Calculated properties

HfGaGe (Cmcm)
functional: r2SCAN
Ge 4s orbital occupancy per atom: 1.3
band center ε_4s − E_F of occupied Ge states: -8.84 eV
Ge 4p orbital occupancy per atom: 2.7
band center ε_4p − E_F of occupied Ge states: -3.54 eV